Computed values

ordered Nb3In0.5Al0.5 (Pm-3, No. 200) by r²SCAN => N_4d(E_F) of Nb in states/(eV·Nb atom) 1.51, N_5s(E_F) of In in states/(eV·In atom) 0.047, N_5p(E_F) of In in states/(eV·In atom) 0.45, N_3p(E_F) of Al in states/(eV·Al atom) 0.44
Ti4Pd2In5 (P2/m, No. 10) by r²SCAN => N_3d(E_F) of Ti in states/(eV·Ti atom) 0.61, N_4d(E_F) of Pd in states/(eV·Pd atom) 0.16, N_5s(E_F) of In in states/(eV·In atom) 0.016, N_5p(E_F) of In in states/(eV·In atom) 0.10
RuCu4Zn5 (Pmmm) by r²SCAN => N_4d(E_F) of Ru in states/(eV·Ru atom) 0.61, N_3d(E_F) of Cu in states/(eV·Cu atom) 0.057, N_3d(E_F) of Zn in states/(eV·Zn atom) 0.009
Sc5Pt2 (Ibam, No. 72) by r²SCAN => N_3d(E_F) of Sc in states/(eV·Sc atom) 0.91, N_5d(E_F) of Pt in states/(eV·Pt atom) 0.13
Y4In5 (P63/mcm) by r²SCAN => N_4d(E_F) of Y in states/(eV·Y atom) 0.88, N_5s(E_F) of In in states/(eV·In atom) 0.066, N_5p(E_F) of In in states/(eV·In atom) 0.37
Y2ScZn2 (Immm, No. 71) by r²SCAN => N_4d(E_F) of Y in states/(eV·Y atom) 1.22, N_3d(E_F) of Sc in states/(eV·Sc atom) 1.07, N_3d(E_F) of Zn in states/(eV·Zn atom) 0.011
ordered Sr0.5Ca0.5Sn (Pmc21, No. 26) by r²SCAN => N_4d(E_F) of Sr in states/(eV·Sr atom) 0.49, N_3d(E_F) of Ca in states/(eV·Ca atom) 0.31, N_5s(E_F) of Sn in states/(eV·Sn atom) 0.027, N_5p(E_F) of Sn in states/(eV·Sn atom) 0.25
PdPt2Zn (P4/mmm, No. 123) by r²SCAN => N_4d(E_F) of Pd in states/(eV·Pd atom) 1.02, N_5d(E_F) of Pt in states/(eV·Pt atom) 1.03, N_3d(E_F) of Zn in states/(eV·Zn atom) 0.019
Cr3Mn2N (P41, No. 76) by r²SCAN => N_3d(E_F) of Cr in states/(eV·Cr atom) 0.37, N_3d(E_F) of Mn in states/(eV·Mn atom) 0.26, N_2p(E_F) of N in states/(eV·N atom) 0.094
Y2Mo4Si3C3 (C2/c) by r²SCAN => N_4d(E_F) of Y in states/(eV·Y atom) 0.25, N_4d(E_F) of Mo in states/(eV·Mo atom) 0.74, N_3p(E_F) of Si in states/(eV·Si atom) 0.11, N_2p(E_F) of C in states/(eV·C atom) 0.097
La2AgZn2 (P4/mbm) by r²SCAN => N_5d(E_F) of La in states/(eV·La atom) 1.22, N_4f(E_F) of La in states/(eV·La atom) 0.14, N_4d(E_F) of Ag in states/(eV·Ag atom) 0.050, N_3d(E_F) of Zn in states/(eV·Zn atom) 0.011
Ca2NiCu4Ga3 (P-4m2) by r²SCAN => N_3d(E_F) of Ca in states/(eV·Ca atom) 0.35, N_3d(E_F) of Ni in states/(eV·Ni atom) 0.77, N_3d(E_F) of Cu in states/(eV·Cu atom) 0.12, N_4s(E_F) of Ga in states/(eV·Ga atom) 0.062, N_4p(E_F) of Ga in states/(eV·Ga atom) 0.65
Eu2PI (R-3m, No. 166) by r2SCAN+rVV10 => N_5d(E_F) of Eu in states/(eV·Eu atom) 0.052, N_4f(E_F) of Eu in states/(eV·Eu atom) 0.73, N_3p(E_F) of P in states/(eV·P atom) 0.043, N_5p(E_F) of I in states/(eV·I atom) 0.016
Pt3Ge2Si2 (C2/m) by r²SCAN => N_5d(E_F) of Pt in states/(eV·Pt atom) 0.15, N_4s(E_F) of Ge in states/(eV·Ge atom) 0.029, N_4p(E_F) of Ge in states/(eV·Ge atom) 0.26, N_3p(E_F) of Si in states/(eV·Si atom) 0.25
NiRh4Ga5 (P4/mmm, No. 123) by r²SCAN => N_3d(E_F) of Ni in states/(eV·Ni atom) 0.83, N_4d(E_F) of Rh in states/(eV·Rh atom) 0.47, N_4s(E_F) of Ga in states/(eV·Ga atom) 0.047, N_4p(E_F) of Ga in states/(eV·Ga atom) 0.19
LaMg6Ge2 (P4/mmm, No. 123) by r²SCAN => N_5d(E_F) of La in states/(eV·La atom) 0.52, N_4f(E_F) of La in states/(eV·La atom) 0.082, N_4s(E_F) of Ge in states/(eV·Ge atom) 0.045, N_4p(E_F) of Ge in states/(eV·Ge atom) 0.21
Sr2Rh2As2N (C2/m, No. 12) by r²SCAN => N_4d(E_F) of Sr in states/(eV·Sr atom) 0.27, N_4d(E_F) of Rh in states/(eV·Rh atom) 1.18, N_4s(E_F) of As in states/(eV·As atom) 0.026, N_4p(E_F) of As in states/(eV·As atom) 0.49, N_2p(E_F) of N in states/(eV·N atom) 0.77
La3MnBi5 (P63/mcm, No. 193) by r2SCAN+rVV10 => N_5d(E_F) of La in states/(eV·La atom) 0.26, N_4f(E_F) of La in states/(eV·La atom) 0.087, N_3d(E_F) of Mn in states/(eV·Mn atom) 0.19, N_6s(E_F) of Bi in states/(eV·Bi atom) 0.013, N_6p(E_F) of Bi in states/(eV·Bi atom) 0.41
Mg2Pd8Ga (C2/m, No. 12) by r²SCAN => N_4d(E_F) of Pd in states/(eV·Pd atom) 0.25, N_4s(E_F) of Ga in states/(eV·Ga atom) 0.072, N_4p(E_F) of Ga in states/(eV·Ga atom) 0.34
LaScPd2 (R-3m, No. 166) by r²SCAN => N_5d(E_F) of La in states/(eV·La atom) 1.07, N_4f(E_F) of La in states/(eV·La atom) 0.095, N_3d(E_F) of Sc in states/(eV·Sc atom) 1.01, N_4d(E_F) of Pd in states/(eV·Pd atom) 0.11
DyCd3 (Cmcm, No. 63) by r²SCAN => N_5d(E_F) of Dy in states/(eV·Dy atom) 1.04, N_4d(E_F) of Cd in states/(eV·Cd atom) 0.010
As2Se (P-3m1, No. 164) by r2SCAN+rVV10 => N_4s(E_F) of As in states/(eV·As atom) 0.010, N_4p(E_F) of As in states/(eV·As atom) 0.071, N_4p(E_F) of Se in states/(eV·Se atom) 0.020
Sr6Bi3O2 (I4/mmm, No. 139) by r2SCAN+rVV10 => N_4d(E_F) of Sr in states/(eV·Sr atom) 0.17, N_6s(E_F) of Bi in states/(eV·Bi atom) 0.003, N_6p(E_F) of Bi in states/(eV·Bi atom) 1.30, N_2p(E_F) of O in states/(eV·O atom) 0.067
NaAg2ZnF6 (P21/c) by r²SCAN => N_4d(E_F) of Ag in states/(eV·Ag atom) 0.56, N_3d(E_F) of Zn in states/(eV·Zn atom) 0.009, N_2p(E_F) of F in states/(eV·F atom) 0.085
Co2Sn5 (C2/c) by r²SCAN => N_3d(E_F) of Co in states/(eV·Co atom) 0.78, N_5s(E_F) of Sn in states/(eV·Sn atom) 0.064, N_5p(E_F) of Sn in states/(eV·Sn atom) 0.30
Ba3YBi2O9 (P-3m1) by r²SCAN => N_5d(E_F) of Ba in states/(eV·Ba atom) 0.001, N_4d(E_F) of Y in states/(eV·Y atom) 0.091, N_6s(E_F) of Bi in states/(eV·Bi atom) 0.26, N_6p(E_F) of Bi in states/(eV·Bi atom) 0.043, N_2p(E_F) of O in states/(eV·O atom) 0.12
Zr2Pd3Zn2 (C2/m, No. 12) by r²SCAN => N_4d(E_F) of Zr in states/(eV·Zr atom) 1.05, N_4d(E_F) of Pd in states/(eV·Pd atom) 0.18, N_3d(E_F) of Zn in states/(eV·Zn atom) 0.012
BaPdInGe2 (I4mm, No. 107) by r²SCAN => N_5d(E_F) of Ba in states/(eV·Ba atom) 0.33, N_4d(E_F) of Pd in states/(eV·Pd atom) 0.20, N_5s(E_F) of In in states/(eV·In atom) 0.054, N_5p(E_F) of In in states/(eV·In atom) 0.32, N_4s(E_F) of Ge in states/(eV·Ge atom) 0.042, N_4p(E_F) of Ge in states/(eV·Ge atom) 0.31
Ca2Rh3CuAs4 (P-4m2, No. 115) by r²SCAN => N_3d(E_F) of Ca in states/(eV·Ca atom) 0.30, N_4d(E_F) of Rh in states/(eV·Rh atom) 0.78, N_3d(E_F) of Cu in states/(eV·Cu atom) 0.19, N_4s(E_F) of As in states/(eV·As atom) 0.081, N_4p(E_F) of As in states/(eV·As atom) 0.42
Yb2SnNbO6 (C2/m, No. 12) by r²SCAN => N_5d(E_F) of Yb in states/(eV·Yb atom) 0.042, N_4f(E_F) of Yb in states/(eV·Yb atom) 5.07, N_5s(E_F) of Sn in states/(eV·Sn atom) 0.002, N_5p(E_F) of Sn in states/(eV·Sn atom) 0.068, N_4d(E_F) of Nb in states/(eV·Nb atom) 0.074, N_2p(E_F) of O in states/(eV·O atom) 0.035
Ba3Ag2Sn7 (Cmmm) by r²SCAN => N_5d(E_F) of Ba in states/(eV·Ba atom) 0.42, N_4d(E_F) of Ag in states/(eV·Ag atom) 0.068, N_5s(E_F) of Sn in states/(eV·Sn atom) 0.057, N_5p(E_F) of Sn in states/(eV·Sn atom) 0.44
V12CoSi3 (Pmmm, No. 47) by r²SCAN => N_3d(E_F) of V in states/(eV·V atom) 1.02, N_3d(E_F) of Co in states/(eV·Co atom) 0.54, N_3p(E_F) of Si in states/(eV·Si atom) 0.15